Simulation summary

Crystal  Case  Functional  Remark  log10 of the ZPE-corrected forward rate constant in s⁻¹ at 125 °C  log10 of the ZPE-corrected forward rate constant in s⁻¹ at 400 °C
As dangling bond with mixed Al/Ga/In back bonds (one of each) near the As-terminated In0.5Ga0.5As(001)/Al2O3 interface  1.0 Å into the In0.5Ga0.5As from interface 2, the lower As-terminated (001) face of In0.5Ga0.5As against Al2O3, total charge 0, reaction: As-H + NH3 → As-NH2 + H2  HSE06 + transition-state theory with a kT/h prefactor  one path at one site in one model; an end point may not be fully relaxed; more than one step, with one saddle converged; not checked against measurements  -14.5  -3.1